First-principles data

## AlN (aluminum nitride), Li-Ti pair (Li_Al–Ti_Al), charge 0, spin 1/2, about Cs symmetry, nucleus: N with 3 Al at 1.82 to 1.84 Å and 1 Li at 1.94 Å, 3.33 Å from the atom with the most spin, mean of 2 alike
DD-PBE0 on HSE06 geometries results
remark: the sign means little, as η is near 1
CQ(¹⁴N): -0.53 MHz